Calculated properties

With PBEsol ΔSCF on r2SCAN geometries, we obtain for Bi(B) in cubic AsB in F-43m (charge 0, atom: B with 4 As at 2.04 to 2.08 Å, 3.6 Å from the defect) (remark: such values missed their lab check, which had only other elements; one k-point can split like atoms by about 0.3 eV) a core-level B 1s binding-energy shift (relative to the perfect crystal) of 0.13 eV.

With PBEsol ΔSCF on r2SCAN+rVV10 geometries, we obtain for a B atom (in BCl2; bonded to 2 Cl, and to C of the surface) of reacted BCl3 (split into BCl2 (on C) and Cl (on C)) on clean diamond(100) in the symmetric-dimer (2×1) structure (coverage 0.99 per nm²) (remark: not checked against measurements; other products may be lower; less sure, as electrons probably drifted into a level that the hole pulls down) a core-level B 1s binding-energy shift (relative to B bonded to 3 Cl in gaseous BCl3) of -2.49 eV.

With PBEsol ΔSCF on r2SCAN geometries, we obtain for the B(Ga)–Mg(Ga) center in ZB AsGa (charge -1, atom: B with 4 As at 2.13 to 2.18 Å, part of the defect) (remark: such values missed their lab check, which had only other elements; one k-point can split like atoms by about 0.3 eV) a core-level B 1s binding-energy shift (relative to B on Ga's site at charge 0) of -0.28 eV.

Calculations on a B atom (in BH2; bonded to 2 H, and to 3 Al of the surface) of the adsorbed product of the step BH3 → BH2* + H* on clean Al(111) surface (coverage 0.91 per nm²) with RPBE ΔSCF on r2SCAN+rVV10 geometries (remark: not checked against measurements; the product may have lower forms) yield a core-level B 1s binding-energy shift (relative to B bonded to 3 H in gaseous BH3, after adding the adsorbate-free surface's work function) of -6.44 eV.

Calculations on a B atom (in BCl2; bonded to 2 Cl, and to C of the surface) of reacted BCl3 (split into CH3BCl2 (with CH3 from the slab, with no bond to the surface) and Cl (on Si)) on OSiMe3- and OH-terminated amorphous SiO₂ (2.1 and 2.1 per nm², respectively) (coverage 0.69 per nm²) with PBEsol ΔSCF on r2SCAN+rVV10 geometries (remark: not checked against measurements; one small patch, and a learned potential made the glass; the surface is metastable, as it has a lower form; other products may be lower) yield a core-level B 1s binding-energy shift (relative to B bonded to 3 Cl in gaseous BCl3) of -2.48 eV.

With PBEsol ΔSCF on r2SCAN+rVV10 geometries, we obtain for a B atom (in BCl; bonded to Cl, and to 2 O of the surface) of the adsorbed product of the step O-H* + O-BCl2* → (O)2BCl* + HCl (earlier: BCl3 binds at O-H and loses Cl as HCl) on amorphous InGaZnO4 with 6.9 OH per nm² (coverage 0.86 per nm²) (remark: not checked against measurements; one small patch, and a learned potential made the glass; the surface is metastable, as it has a lower form; the product may have lower forms) a core-level B 1s binding-energy shift (relative to B bonded to 3 Cl in gaseous BCl3) of -3.30 eV.